According to r2SCAN, Ag5Mg5SrBa [Pmmm] has an average distance between Ba and its 18 nearest neighbours of 3.681 Å.